r²SCAN-D4//ωB97X-D3(BJ) predicts that the gas-phase dissociative electron attachment e⁻ + MoMe(CO) → Mo(CO)⁻ + CH3 (remark: not checked against measurements; a ground state's spin is unsure) has a thermochemical threshold at 0 K of 1.65 eV.
r2SCAN meta-GGA gives an O atom (bonded to 3 Ga; 3.90 Å from the defect) at interstitial H (charge -1; as H on metal; nearest metals Ga at 1.5 Å, Ga at 1.9 Å, Ga at 2.9 Å, Ga at 3.2 Å and Ga at 3.3 Å) in amorphous Ga2O3 (remark: such values missed their lab check; a learned potential made the glass; usually not the lowest form at this charge) a ¹⁷O QCC (C_Q) of 4.52 MHz and an EFG tensor asymmetry of 0.70.
transition-state theory on rev-vdW-DF2//r²SCAN+rVV10 gives the reaction N-H* + MoF6 → N-MoF5* + HF on a-Si3N4 with 4.3 NH2/nm² and 4.3 NH/nm² (1.16 nm² slab cell, gas phase at 10 Pa) (remark: this method missed its lab check on sticking probabilities; a lower path may exist; its edge-sharing tetrahedra may be unusually reactive; one patch of a glass that a learned potential made; the slab has a lower form) a log10 of the site-normalised net rate (s⁻¹) at 150 °C, parallel reactions not considered of 2.8, a log10 of the site-normalised net rate (s⁻¹) at 250 °C, parallel reactions not considered of 2.0, a log10 of the site-normalised net rate (s⁻¹) at 350 °C, parallel reactions not considered of 1.4 and a log10 of the site-normalised net rate (s⁻¹) at 450 °C, parallel reactions not considered of 1.0.
r²SCAN+rVV10 gives B1-phase AlN with Sc occupying 4.17% of cation sites (zero external stress, random alloy modelled by one Al46Sc2N48 SQS) (remark: this method missed its lab check) an energy above the wurtzite phase of 278.0 meV per formula unit.
HSE06-D3(BJ)//r²SCAN+rVV10 with a ωB97M-V cluster correction gives the reaction Si-H* + SiH2(NEt2)2 → Si-SiH2(NEt2)* + HNEt2 (ligand exchange on a hydrogen-ended surface) on Si(111), with one H on each top Si atom (1.15 nm² cell) (remark: not checked against measurements) an initial-state adsorption energy ΔE_ads (negative if energetically favourable) of -0.69 eV, a ΔE_rxn (separated reactants → separated products) of 0.20 eV, a reaction energy from isolated reactants to adsorbed products (before desorption) of -0.19 eV and a ΔE for desorption of the volatile product of 0.40 eV.
PBE0-D3(BJ)//ωB97X-D3(BJ) predicts that gaseous NO2 (name: nitrogen dioxide) (remark: not checked against measurements) has an ionisation energy (vertical) of 11.57 eV, an adiabatic IP of 9.69 eV, a vertical first electron affinity of 1.20 eV and an anion VDE of 2.73 eV.
r2SCAN meta-GGA predicts that the interface between fcc Cu(111) and CsCl-type ScAl(110) (stacking from bottom to top, 20:7 coincidence cell, strain ≤ 0.9%, close-packed rows rotated by 6° from one crystal to the next) (remark: an idealized interface) has a d_int between the lower Cu and the upper ScAl of 2.21 Å, an interfacial Cu-Al bond length (shortest), lower Cu and upper ScAl of 2.38 Å and an interfacial Cu-Sc bond length (shortest), lower Cu and upper ScAl of 2.53 Å.
RPBE predicts that a Si dangling bond (backed by three N) near the interface of Si3N4 on the polar faces of GaN (1.0 Å into the amorphous Si3N4 from interface 2, the N face, (000-1), of GaN against Si3N4, total charge 0, reaction: Si-H + H2O → Si-OH + H2) (remark: one path at one site in one model; not checked against measurements) has an initial state (IS) energy with the noninteracting neutral passivated defect and H2O gas molecule as the reference of 0.66 eV, a saddle-point energy measured from the neutral passivated site and a gas-phase H2O molecule at infinite separation of 2.40 eV and an energy of the reaction end point, taking the isolated charge-neutral passivated site plus H2O(g) as zero of 1.02 eV.
transition-state theory on PBE0-D3(BJ) predicts that the gas-phase reaction Ti(NiPr2)(OMe)3 → TiH(OMe)3 + iPrN=CMe2 (remark: not checked against measurements) has a log10(k∞/s⁻¹) at 200 °C of -7.4, a log10(k∞/s⁻¹) at 300 °C of -3.8 and a log10(k∞/s⁻¹) at 400 °C of -1.3.
PBEsol + Boltzmann transport predicts that Pmmn Cu3Al(100) under a thin melt-quenched Al2O3 layer (layer of 49 atoms per nm², mean of 2 samples, 92 Å² surface cell, with the a axis shorter than b) (remark: the same calculation in r2SCAN missed its lab check on pure metals; a learned potential made the layer) has a 1 − p, with p the Fuchs specularity parameter (0 for specular reflection) of 0.679, a thickness-normalized surface resistivity contribution, Δρ·t per surface, thick film, current-direction average of 10.95 μΩ cm nm, a thickness-normalized surface resistivity contribution, Δρ·t per surface, thick film, [001] current direction of 9.96 μΩ cm nm and a thickness-normalized surface resistivity contribution, Δρ·t per surface, thick film, [010] current direction of 11.95 μΩ cm nm.
RPBE + transition-state theory with r²SCAN vibrations predicts that substitutional Si on the Nb sublattice paired with a single Nb vacancy in NbSi2 (P6_222, No. 180) (remark: the same calculation in r2SCAN missed its lab check on diffusion in compounds; a lower path may exist) has a log₁₀ of the defect's own diffusivity parallel to c (cm²/s, not multiplied by defect concentration) at 300 °C of -34.3.
r²SCAN with semicore states predicts that an O atom (bonded to 3 In and 1 Ga at 1.87 to 2.34 Å) in amorphous In-Ga-Zn oxide (In:Ga:Zn = 3:1:1) (defect-free, quenched sample 4) (remark: such values missed their lab check; a learned potential made the glass) has a ¹⁷O QCC (C_Q) of 2.60 MHz.
RPBE//rev-vdW-DF2 gives Al(C2H5)3 adsorbed on Al-terminated θ-CuAl2(001) precovered with 1.1 dmap per nm² (1.83 nm² cell, dmap: 1-dimethylamino-2-propoxide) (remark: the same calculation in rev-vdW-DF2 missed its lab check on clean surfaces; it may split as it lands; the clean surface's cell may differ in width) a change in adsorption energy relative to the clean surface (positive = weaker binding) of 0.09 eV.
r2SCAN meta-GGA predicts that N_O in amorphous In-Ga-Zn-O (In:Ga:Zn = 4:2:3) (charge +1, as N bonded to an O, with O bonded to Zn at 1.93 Å, Zn at 2.12 Å, and N bonded to Zn at 1.92 Å, In at 2.09 Å, In at 2.29 Å) (remark: a learned potential made the glass) has a d(O–N) of 1.538 Å, a harmonic wavenumber of the highest localised defect vibration (host immobilised) of 752 1/cm, a Bader charge of that O of -0.86 e and a Bader charge of that N of -0.90 e.
PBEsol at r²SCAN's lattice predicts that the B_C–Be_C center in diamond (C) (charge 0, nearly C3v symmetry, atom: the defect's B, with 3 C and 1 Be as neighbours) has a highest single-atom vibrational wavenumber with all other atoms frozen of 1017 1/cm.
scalar-relativistic MP2 predicts that a neutral Ne atom interacting with a neutral Rb atom in vacuum (lowest-lying state found, measured from the free-atom dissociation limit) (remark: not checked against measurements) has a two-body interaction energy at 0.5 Å separation of 782.7 eV, a two-body interaction energy at 0.6 Å separation of 460.7 eV, a two-body interaction energy at 0.7 Å separation of 272.2 eV, a two-body interaction energy at 0.8 Å separation of 163.7 eV, a two-body interaction energy at 0.9 Å separation of 102.8 eV and a two-body interaction energy at 1 Å separation of 67.86 eV.
r²SCAN + harmonic transition-state theory gives an O vacancy near the interface of amorphous Al2O3 on bixbyite In2O3(001) (7.2 Å into the bixbyite In2O3 from interface 2, total charge +1, reaction: H in the O vacancy → the vacancy + H on a nearby anion) (remark: one path at one site in one model; may include a change elsewhere in the stack; an end point may not be fully relaxed; only H's modes are counted; no tunnelling; not checked against measurements) a forward-rate isotope ratio, H over D, at T = 125 °C of 1.6, a forward-rate isotope ratio, H over D, at T = 400 °C of 1.5, a factor by which the reverse reaction is faster with hydrogen than with deuterium at 125 °C of 5.3 and a factor by which the reverse reaction is faster with hydrogen than with deuterium at 400 °C of 2.7.
transition-state theory on optB88-vdW//r²SCAN+rVV10 gives (cyclopentadienyl)tris(dimethylamido)hafnium adsorbed on a full inhibitor layer of methanethiol (bound by MeSH → CH3S* + ½ H2; 6.3 per nm²) on clean Ru(0001) (1.57 nm² slab cell, gas phase at 10 Pa) (remark: not checked against measurements; with estimated vibrations) a log10(θ) at adsorption-desorption equilibrium for the intact molecule, 250 °C, reactions ignored of -8.1.
ωB97X-D3(BJ) predicts that gaseous SiMe3(dmae)⁺ (doublet, cation of: (2-dimethylaminoethoxy)trimethylsilane) has a net atomic charge of silicon in the Hirshfeld scheme of 0.45 e, a q_Hirshfeld per Me ligand of -0.05 e, a Hirshfeld charge on the 2-dimethylaminoethoxo ligand of 0.73 e, an integrated spin density on the Si atom (Hirshfeld partitioning) of 0.00, a Hirshfeld ρs per Me ligand of 0 and a Hirshfeld spin population on the 2-dimethylaminoethoxo ligand of 1.
scalar-relativistic MP2 gives a neutral Cs atom interacting with a neutral La atom in vacuum (lowest electronic state found, unrestricted calculation) (remark: less sure, as one determinant describes the pair poorly; unlike r2SCAN's) a difference between the numbers of majority- and minority-spin electrons at 2.8 Å of 2.
optB88-vdW//rev-vdW-DF2 predicts that surface decomposition of CH3N* to CH2N* + H* on the Si termination of Mo3Si(110) (remark: not checked against measurements) has a reaction energy with each species adsorbed separately of 0.59 eV.
optB88-vdW on rev-vdW-DF2 geometries predicts that an ordered monolayer of the thiol C12H26S (R-SH → RS* + ½ H2, R = dodecyl) on pristine TiN(100) (packing density 3.74 molecules/nm², 1 per supercell) (remark: not checked against measurements; noisy by about 0.05 eV) has a WF of the uncoated surface of 3.20 eV.
RPBE-D3//r²SCAN+rVV10 gives SiH4 adsorbed on bare amorphous Al2O3 (coverage 0.90 per nm², intact) (remark: not checked against measurements; one small patch, and a learned potential made the glass; at best metastable, as a reacted form is lower in r2SCAN+rVV10) an electronic adsorption energy ΔE_ads, exothermic negative of -0.33 eV.
transition-state theory with Eckart tunneling on ωB97M-V//ωB97X-D3(BJ) predicts that the gas-phase ligand exchange SiH3N(CH3)2 + AlH(CH3)2 → SiH4 + Al(N(CH3)2)(CH3)2 (remark: not checked against measurements; overstated, as the saddle lies below the reactants) has a log₁₀ of the rate coefficient in cm³ molecule⁻¹ s⁻¹ at 100 °C in the high-pressure limit of -10.5, a log₁₀ of the rate coefficient in cm³ molecule⁻¹ s⁻¹ at 200 °C in the high-pressure limit of -11.6, a log₁₀ of the rate coefficient in cm³ molecule⁻¹ s⁻¹ at 300 °C in the high-pressure limit of -12.3 and a log₁₀ of the rate coefficient in cm³ molecule⁻¹ s⁻¹ at 400 °C in the high-pressure limit of -12.8.